Simulation summary

4H-SiC(0001) surface with one OH bonded to each topmost Si atom, Cl atom (bonded to Al; accepting an H bond from O) of intact adsorbed AlMe2Cl, adsorbed at a surface density of 1.02 × 10¹⁴ per cm² | r2SCAN on r2SCAN+rVV10 geometries (remark: an idealized termination) | Cl Bader charge (ground state) -0.81 e | Q_Bader of Cl (final state, incl. core-hole charge) 0.01 e | number of electrons gained by the adsorbate on core-hole formation from Bader analysis, which overestimates the charge transfer 0.10
rhodium aluminide (#221), Cl at an interstitial site, most favorable position, Cl surrounded by 2 Al and 4 Rh atoms | DFT (r2SCAN) | QTAIM atomic charge q(Cl) -1.01 e | Cl Bader volume 14.4 Å³
bare NiSi(010), in the setting Pnma, whose b is the shortest axis, Cl atom (bonded to Si of the surface) of reacted MoCl5 (split into Cl4Mo (on Ni and Si) and Cl (on Si)), coverage 0.89 per nm² | r2SCAN on r2SCAN+rVV10 geometries (remark: the thin slab distorts; the surface is metastable, as it has a lower form; other products may be lower) | Cl Bader charge (ground state) -0.75 e | Q_Bader of Cl (final state, incl. core-hole charge) -0.07 e | number of electrons gained by the adsorbate on core-hole formation from Bader analysis, which overestimates the charge transfer 0.47
bare Mo(110), Cl atom (bonded to Si) of intact adsorbed Si(nPr)Cl3, coverage 0.89 per nm² | r2SCAN on r2SCAN+rVV10 geometries (remark: at best metastable, as a reacted form is lower) | Cl Bader charge (ground state) -0.74 e
uncovered (0001) face of ruthenium, Cl atom (bonded to 3 Ru of the surface; one of 3 alike) of the adsorbed product of the step MoCl3* → MoCl2* + Cl* (earlier: MoCl5 dissociates at its bond to Cl, then the fragment gives Cl to the face), adsorbed at a surface density of 0.99 × 10¹⁴ per cm² | r2SCAN on r2SCAN+rVV10 geometries (remark: the product may have lower forms) | Cl Bader charge (ground state) -0.46 e | Q_Bader of Cl (final state, incl. core-hole charge) -0.02 e | number of electrons gained by the adsorbate on core-hole formation from Bader analysis, which overestimates the charge transfer 0.65
p(2×2)-O/Ir(111) (0.25 ML, fcc hollow), Cl atom (in Cl3Si; bonded to Si; one of 2 alike) of reacted Si2Cl6 (split into Cl2Si (on Ir and O), Cl3OSi (with O from the slab, on Ir) and Cl (on Ir)), adsorbed at a surface density of 0.98 × 10¹⁴ per cm² | r2SCAN on r2SCAN+rVV10 geometries (remark: other products may be lower; a charge-transfer final state, so the main line may lie higher) | Q_Bader of Cl (final state, incl. core-hole charge) -0.03 e | number of electrons gained by the adsorbate on core-hole formation from Bader analysis, which overestimates the charge transfer 0.66
bare RuAl(110), Cl atom (bonded to P, and to Ru of the surface) of intact adsorbed PCl3, coverage 1.00 per nm² | r2SCAN on r2SCAN+rVV10 geometries (remark: at best metastable, as a reacted form is lower) | Cl Bader charge (ground state) -0.46 e | Q_Bader of Cl (final state, incl. core-hole charge) 0.00 e | number of electrons gained by the adsorbate on core-hole formation from Bader analysis, which overestimates the charge transfer 0.71
uncovered (111) face of copper, Cl atom (bonded to 3 Cu of the surface; one of 2 alike) of reacted InCl3 (split into ClIn (on Cu) and 2 × Cl (on Cu)), adsorbed at a surface density of 1.14 × 10¹⁴ per cm² | r2SCAN on r2SCAN+rVV10 geometries (remark: other products may be lower) | Cl Bader charge (ground state) -0.54 e | Q_Bader of Cl (final state, incl. core-hole charge) -0.02 e | number of electrons gained by the adsorbate on core-hole formation from Bader analysis, which overestimates the charge transfer 0.57
bare α-Al2O3 (0001) substrate, Cl atom (in Cl4Mo; bonded to Mo; one of 2 alike) of the adsorbed product of the step MoCl5 → MoCl4* + Cl*, adsorbed at a surface density of 0.73 × 10¹⁴ per cm² | r2SCAN on r2SCAN+rVV10 geometries (remark: the product may have lower forms) | Cl Bader charge (ground state) -0.44 e | Q_Bader of Cl (final state, incl. core-hole charge) 0.09 e | number of electrons gained by the adsorbate on core-hole formation from Bader analysis, which overestimates the charge transfer 0.30 | max–min spread in initial-state Cl 2p3/2 chemical shifts among like atoms 0.24 eV
α-cristobalite SiO2(101) with 4.9 single silanols per nm², Cl atom (in Cl4Ta; bonded to Ta; accepting an H bond from O; one of 3 alike) of the adsorbed product of the step O-H* + TaCl5 → O-TaCl4* + HCl, coverage 0.61 per nm² | r2SCAN on r2SCAN+rVV10 geometries (remark: the product may have lower forms) | Cl Bader charge (ground state) -0.57 e | Q_Bader of Cl (final state, incl. core-hole charge) 0.07 e | number of electrons gained by the adsorbate on core-hole formation from Bader analysis, which overestimates the charge transfer 0.14 | max–min spread in initial-state Cl 2p3/2 chemical shifts among like atoms 0.45 eV
bare Si(100), with buckled dimers (p(2×2)), Cl atom (bonded to P; one of 3 alike) of intact adsorbed PCl3, coverage 0.85 per nm² | r2SCAN on r2SCAN+rVV10 geometries (remark: at best metastable, as a reacted form is lower) | Cl Bader charge (ground state) -0.54 e
hydroxylated MgO(111) substrate with 13.1 × 10¹⁴ bridging OH groups/cm², Cl atom (bonded to Al; accepting 2 H bonds from O) of intact adsorbed AlMe2Cl, adsorbed at a surface density of 1.09 × 10¹⁴ per cm² | r2SCAN on r2SCAN+rVV10 geometries | Cl Bader charge (ground state) -0.83 e | Q_Bader of Cl (final state, incl. core-hole charge) 0.00 e | number of electrons gained by the adsorbate on core-hole formation from Bader analysis, which overestimates the charge transfer 0.10